First-principles data

DFT-r2SCAN gives Ni3SnP4O16 [Pm] a magnetic moment of 0.00 μB/atom.
DFT-r2SCAN gives the (1-11) surface of Zr3As4O20 [P-1] (O (out of 3 O) termination above 2 O (out of 3 O) and O) an energy of the lowest unoccupied surface state below the CBM of 0.52 eV and a mean tensile surface stress (τ_11 + τ_22)/2 of 1.3 N/m.
DFT-r2SCAN predicts that the (001) surface of Zr5ScN6 [C2/m] (a half layer of ScZr2 termination above 3 N) has a γ_surf of 2.84 J/m2.
r2SCAN with HSE06 band edges predicts that substitutional nitrogen on the oxygen site in tetragonal double perovskite GaSr2SbO6 (at (0, 0, 0.25) on a 4e lattice site) has a ZPL for capture of a valence-band hole (initial charge state -1) of 2.24 eV, a Franck-Condon shift d_FC for capture of a hole by a center of charge -1 of 1.01 eV, an average phonon energy ⟨ħω⟩ for hole trapping at a defect of charge -1 of 50 meV, a lower bound to the Huang-Rhys S factor for hole capture at a centre in charge state -1 of 20.3, a classical barrier height E_b for nonradiative h⁺ capture at q = -1 of 0.37 eV and an emission peak energy for radiative hole capture in charge state -1 of 1.23 eV.
r2SCAN+rVV10 predicts that the (010) surface of Bi6Al2Ca5 [Pbam] (Ca termination above Bi) has a mean tensile surface stress (τ_11 + τ_22)/2 of -0.2 N/m.
r2SCAN with HSE06 band edges gives substitutional calcium on the silicon site in 4H-silicon carbide (Wyck. 2a, frac. coords. 0 0 0) a (+1/0) level relative to the valence band maximum of 0.78 eV, a (+1/0) level's depth below the conduction band minimum of 2.36 eV, a (0/-1) level relative to the valence band maximum of 1.28 eV, a (0/-1) level's depth below the conduction band minimum of 1.86 eV, a (-1/-2) level relative to the valence band maximum of 1.76 eV and a (-1/-2) level's depth below the conduction band minimum of 1.39 eV.
r2SCAN+rVV10 predicts that a substitutionally disordered alloy of CuGa(Te1−xSx)2 (x = 0.75) [I-42d] has a mean Cu–Te NN distance of 2.55 Å, a mean Cu–S NN distance of 2.30 Å, a mean Ga–Te NN distance of 2.57 Å and a mean Ga–S NN distance of 2.32 Å.
r2SCAN+rVV10 with HSE06 band edges predicts that substitutional nitrogen on the germanium site in In2GeSe [I-42d] (in the growth regime where the defect forms most readily) (remark: further charges may be stable) has a formation energy E_f of the defect with charge +1 for a Fermi level at the top of the valence band of 1.08 eV and a formation energy E_f of the defect with charge 0 for a Fermi level at the top of the valence band of 1.56 eV.
r2SCAN with HSE06 band edges predicts that hydrogen at an interstitial site in AgNa3O2 [Ibam] (in the growth regime where the defect forms most readily) has a formation energy (E_F = E_g/2) of 1.76 eV.
DFT-HSE06 predicts that the (210) surface of Ga4SbAs3 [P-43m] (a half layer of Ga termination above Ga and 2 As, from the bulk band edges) has a VBM depth below vacuum of 5.02 eV.
DFT-r2SCAN predicts that a substitutionally disordered alloy of Ir1−xAlx (x = 0.746) [Fm-3m] has a formation enthalpy of -0.47 eV/atom.
DFT-r2SCAN predicts that the (101) surface of melilite-type Be2Y2GeO7 (Y termination above O) has a γ_surf of 1.67 J/m2.
r2SCAN+rVV10 with HSE06 band edges predicts that substitutional fluorine on the oxygen site in C4H4BrN2NaO3 [C2/c] (frac. coords [0.15, 0.36, 0.86], Wyckoff symbol 8f) has a (+1/0) level relative to the valence band maximum of 1.85 eV, a (+1/0) level's depth below the conduction band minimum of 2.62 eV, a (0/-1) level relative to the valence band maximum of 2.02 eV and a (0/-1) level's depth below the conduction band minimum of 2.45 eV.
r2SCAN+U gives the (10-14) surface of VMgO2 [R-3m] (VMgO2 termination above VMgO2, from the bulk band edges) an electron affinity of -0.20 eV.
DFT-r2SCAN predicts that the (101) surface of AlInCu2S4 [I-4] (S termination above Al, from the bulk band edges) has an electron affinity of 4.37 eV.
DFT-r2SCAN gives Cu5Ba10O17 [P-1] a magnetic moment of 0.00 μB/atom.
DFT-r2SCAN gives a substitutionally disordered alloy of V1−xFex (x = 0.75) [Im-3m] a mixing energy of -60.6 meV/atom, a regular solution parameter Ω of -0.323 eV per shared site, a net magnetic spin moment μ_spin of 1.42 μB/atom, a mass density of 7.55 g/cm^3 and an excess volume over the linear Vegard interpolation between end members of -1.0 %.
r2SCAN with HSE06 band edges gives Fe on Cd's site in CdBe2Se3 [Fdd2] a ZPL for capture of a valence-band hole (initial charge state -1) of 2.52 eV, a Franck-Condon shift d_FC for capture of a hole by a center of charge -1 of 0.19 eV, an average phonon energy ⟨ħω⟩ for hole trapping at a defect of charge -1 of 53 meV, a lower bound to the Huang-Rhys S factor for hole capture at a centre in charge state -1 of 3.6, a classical barrier height E_b for nonradiative h⁺ capture at q = -1 of 7.23 eV and an emission peak energy for radiative hole capture in charge state -1 of 2.33 eV.
r2SCAN with HSE06 band edges gives an arsenic antisite on the fluorine site in ZnSrAsF [P4/nmm] (in the growth regime where the defect forms most readily) a formation energy (E_F = E_g/2) of 3.85 eV.
DFT-HSE06 predicts that the (11-20) surface of hexagonal potassium fluorosilicate [P6_3mc] (2 F termination above K2SiF2, from the bulk band edges) has a VBM depth below vacuum of 10.18 eV.
DFT-HSE06 gives the (100) surface of CrCsP2O7 [P2_1/c] (O termination above O, from the bulk band edges) a VBM depth below vacuum of 7.98 eV.
r2SCAN+rVV10 predicts that MoTaS4 [Cm] has an absolute local spin moment on Mo including SOC of 0.26 Bohr magnetons.
DFT-HSE06 predicts that a beryllium–lithium defect pair (Be_Ga–Li_Ga) in gallium(III) nitride (remark: the host may rearrange around Be_Ga–Li_Ga(+1)) has a magnetic moment (q = +1) of 2 Bohr magnetons.
DFT-r2SCAN gives dilute substitutional scandium on the vanadium site in V8N [P4_2/mnm] (remark: with a chemical potential of -0.03 eV for the replaced atom) an enthalpy of dissolution of the solute from its elemental form of 0.82 eV.